ZnInGaO4 (indium gallium zinc oxide) (space group R3m), Sn_Zn center, ordered approximant, net defect charge +2 e, 1×10²⁶ defects/m³, e-ph scattering omitted by r2SCAN + T-matrix and Boltzmann transport (remark: this method missed its lab check on dopants that give free carriers; the real, disordered material conducts heat much less well) → mean phonon-defect scattering rate from the mass change alone (0.5 THz) 0.0035 ns⁻¹, mean phonon-defect scattering rate from the mass change alone (1 THz) 0.066 ns⁻¹, mean phonon-defect scattering rate from the mass change alone (1.5 THz) 0.45 ns⁻¹, mean phonon-defect scattering rate from the mass change alone (2 THz) 2.8 ns⁻¹, mean phonon-defect scattering rate from the mass change alone (3 THz) 28 ns⁻¹, mean phonon-defect scattering rate from the mass change alone (4 THz) 36 ns⁻¹
CH3C(CH2)C(CH3)CH3 adsorbate on Ru(10-15) by RPBE//rev-vdW-DF2 (remark: the same calculation in rev-vdW-DF2 missed its lab check) → formation energy (against CH4(g) and H2(g)) 4.91 eV
HBr on α-cristobalite SiO2 (101) with 4.9 F per square nanometre, molecular adsorption, coverage 0.61 nm⁻² by RPBE-D3//r2SCAN+rVV10 (remark: not checked against measurements) → adsorption energy (negative if bound) -0.22 eV
Si(OSiH3)F2-OSiH3 + HF2⁻ + NH4⁺ reaction (aqueous, Si-O cleavage, SiO2 cluster model), microsolvated by 3 additional H2O, c(preassociated etchant) = 1 mol/L, associative path by ωB97M-V/C-PCM//B3LYP-D4 (remark: this method missed its lab check) → Gibbs energy barrier at 25 °C (largest rise from the reactants or any minimum reached first) 41.4 kJ/mol, log10 of the Eyring rate per bond in s⁻¹ (25 °C, 1 mol/L of preassociated etchant) 5.5
Cu (copper) (space group Fm-3m), Si impurity on the (100) surface, (9 -1 1) vicinal slab, no reconstruction, steps ∥ [011], terraces 11.4 Å across, 1 Si/7.6 Å of step, Si-for-Cu substitution at the step edge by DFT (PBEsol) (remark: converged only to about 0.04 eV) → change in the work function from the clean surface's 0.08 eV
O3 adsorbed on bare Ir(111), coverage 0.98 per nm², intact by rev-vdW-DF2 (remark: the same calculation in r2SCAN+rVV10 missed its lab check; at best metastable, as a reacted form is lower in r2SCAN+rVV10) → adsorption energy (negative if bound) -2.54 eV
gaseous HfCp2(OMe)2, name: bis(cyclopentadienyl)dimethoxohafnium by ωB97M-V without VV10//ωB97X-D3(BJ) (remark: not checked against measurements) → mean static electronic polarizability 25.6 Å³
diamond cubic silicon (space group Fd-3m), In_Si-Si_i associate, charge +1, C3v symmetry, atom: the defect's Si, with 1 In and 9 Si as neighbours by HSE06 at r2SCAN's lattice → single-atom (Einstein) wavenumber (stiffest axis, with all other atoms held, 64-site cell, one k-point) 315 cm-1
single In adatom on monolayer WSe2, adsorbed without reacting with the surface by rev-vdW-DF2 (remark: the same calculation in r2SCAN+rVV10 missed its lab check) → binding energy against the free atom (positive if bound) 0.94 eV
monoclinic hafnia, Ru_i center, charge +3, spin 1/2, about Ci symmetry, nucleus: Hf with 7 O at 2.03 to 2.22 Å, 3.0 Å from the atom with the most spin, mean of 2 alike by hybrid DFT (HSE06) (remark: hardly checked against measurements for such a metal; the isotropic part lacks core polarization) → principal ¹⁷⁷Hf hyperfine value (smallest in size) 6.44 MHz, principal ¹⁷⁷Hf hyperfine value (middle in size) 7.07 MHz, principal ¹⁷⁷Hf hyperfine value (largest in size) 7.91 MHz
ZrO2 (space group Pca21), interstitial K by r2SCAN with HSE06 band edges + a polaron self-interaction correction (remark: a lower state may be missing; the carriers may be the host's own) → zero phonon line (hole capture at charge 0) 4.25 eV, relaxation energy (hole capture at charge 0) 1.03 eV, mean phonon energy (hole capture at charge 0) 61 meV, lower bound on the Huang Rhys factor (hole capture at charge 0) 16.9, classical barrier to nonradiative capture (hole capture at charge 0) 2.51 eV, emission width at 300 K (hole capture at charge 0) 0.65 eV
pair of bare Cu(111) and, as its reference, amorphous SiO2 with 4.1 OH/nm², initial uptake of HfCl4 after the inhibitor bis(dimethylamino)dimethylsilane (100 Pa; a full layer wherever it stays), 10 Pa precursor partial pressure by transition-state theory on r2SCAN+rVV10 (no better than guessing on published processes) (remark: this method missed its lab check on sticking probabilities; first steps on ideal surfaces, not a film's selectivity; one patch of a glass that a learned potential made; the limits are for a further step that takes 1 s or no time; the slab has a lower form; this approach missed its lab check on selectivity; uptake on SiO2 is rough) → lower limit of log10 of the uptake rate on Cu(111) over that on SiO2 (150 °C) -3.0, lower limit of log10 of the uptake rate on Cu(111) over that on SiO2 (250 °C) -5.3, lower limit of log10 of the uptake rate on Cu(111) over that on SiO2 (350 °C) -6.5, upper limit of log10 of the uptake rate on Cu(111) over that on SiO2 (150 °C) 0.0, upper limit of log10 of the uptake rate on Cu(111) over that on SiO2 (250 °C) 0.2, upper limit of log10 of the uptake rate on Cu(111) over that on SiO2 (350 °C) 0.7
zinc-blende indium(III) arsenide (space group F-43m), Ga_In center, neutral point defects, number density 1·10²⁰ cm⁻³ by PBEsol (partly with r2SCAN force constants) + T-matrix and Boltzmann transport (remark: the same calculation in r2SCAN missed its lab check; the host's gap nearly or wholly closes in this functional) → reduction of the lattice thermal conductivity at 300 K 18 %, added thermal resistivity at 300 K 11 m K/kW
fluorinated β-phase Ga2O3(010) with 11.6 F per square nanometre, ligand transfer F* + HCl → Cl* + HF, which hands Cl to a top Ga atom (originally bonded to 3 F and 2 O), A = 1.37 nm² per surface cell by RPBE//r2SCAN+rVV10 (remark: not checked against measurements; the surface is metastable, as it has a lower form) → adsorption energy before reaction (negative if bound) -0.01 eV, reaction energy (from the separated reactants to the separated products) -0.22 eV, reaction energy (from the separated reactants to the adsorbed products, before desorption) -0.71 eV, desorption energy of the gaseous product 0.49 eV
wurtzite gallium(III) nitride (space group P6_3mc), Fe_Ga-V_Ga associate, charge -2, spin 3, about C1 symmetry, nucleus: Ga with 4 N at 1.92 to 1.96 Å, 5.54 Å from the atom with the most spin by DD-PBE0 on HSE06 geometries (remark: the isotropic part lacks core polarization) → isotropic ⁶⁹Ga hyperfine coupling a -16.5 MHz, axial ⁶⁹Ga hyperfine coupling b (A∥ = a + 2b) -0.15 MHz
gas-phase reaction GeEtCl3 → GeHCl3 + C2H4 by ωB97M-V//PBE0-D3(BJ) (remark: not checked against measurements) → activation enthalpy at 298 K (one step) 360.7 kJ/mol, Gibbs energy of activation at 298 K and 1 bar (one step) 365 kJ/mol, Gibbs energy of activation at 500 K and 1 bar (one step) 368 kJ/mol, Gibbs energy of activation at 700 K and 1 bar (one step) 370 kJ/mol
surface reaction CH2N_ads → CH2_ads + N_ads on NiAl(110), Al/Ni termination by rev-vdW-DF2 → C-N distance in the transition state (breaking bond) 2.03 Å, magnitude of the transition state's imaginary frequency (rigid slab) 421 cm-1, net Bader charge on the adsorbate in the transition state -2.13 e, zero-point correction to the forward barrier -0.12 eV
reaction Rh(cod)* → Rh(cyclo[CCH2CH2CHCHCH2CH2CH])* + H* on Rh(211), cod: 1,5-cyclooctadiene by r2SCAN+rVV10//rev-vdW-DF2 (remark: the same calculation in rev-vdW-DF2 missed its lab check; the slab's lower magnetic state isn't used) → activation barrier from the adsorbed reactant 0.22 eV
B2 ruthenium aluminide, Pt_Al center by RPBE (remark: not checked against measurements) → isotropic principal value of the elastic dipole (positive if it expands the crystal) 4.2 eV
aqueous [In(NH3)3(H2O)3]³⁺, octahedral, singlet by ωB97M-V/SMD//B3LYP-D4 with no outer waters → Wiberg bond order from In to ammonia 0.40, Wiberg bond order from In to water 0.28
Al/Co-terminated CoAl(110) with adsorbed AlH2(CH3) by detailed balance with unit sticking on optB88-vdW//rev-vdW-DF2 (remark: the same calculation in rev-vdW-DF2 missed its lab check on binding energies) → log10 of the desorption rate constant in s⁻¹ (200 °C) -20.4, log10 of the desorption rate constant in s⁻¹ (300 °C) -14.0, log10 of the desorption rate constant in s⁻¹ (400 °C) -9.6
gaseous GeF3Cl, name: chlorotrifluorogermane by B2GP-PLYP-D3(BJ)//ωB97X-D3(BJ) → vertical ionization energy 13.39 eV
amorphous Al2O3 with 7.2 OH per nm², reaction CHO2* + H* → HCOOH at a full inhibitor layer of HCOOH (bound by HCOOH + OH* → CHO2* + H2O; 4.5 per nm²), 1.11 nm² cell by transition-state theory on ωB97M-V//r2SCAN+rVV10 (remark: r2SCAN+rVV10 missed its lab check on layers' densities and losses; one patch of a glass that a learned potential made; other bonds change too; the loss may only thin the layer; the slab has a lower form) → log10 of the net rate per site in s⁻¹, ignoring competing reactions (150 °C) 0.1, log10 of the net rate per site in s⁻¹, ignoring competing reactions (250 °C) 2.8, log10 of the net rate per site in s⁻¹, ignoring competing reactions (350 °C) 4.5, log10 of the net rate per site in s⁻¹, ignoring competing reactions (450 °C) 5.7
amorphous In-Ga-O with In:Ga = 3:1, O atom (of a hydroxyl; neighbours In at 2.13 Å (which has 6 O), Ga at 2.20 Å (5 O), In at 2.25 Å (5 O); H at 0.972 Å; 0.97 Å from the defect) at interstitial H (charge +1; as a hydroxyl; nearest metals In at 2.8 Å, Ga at 2.9 Å, In at 2.9 Å, In at 3.1 Å and In at 3.1 Å) by r2SCAN with half a core hole (remark: such values missed their lab check; a learned potential made the glass; includes a lasting rearrangement of the glass) → shift of the onset of the O K-edge absorption (relative to the same atom without the defect) 2.34 eV, shift of the centroid of the O K-edge absorption (relative to the same atom without the defect) 1.34 eV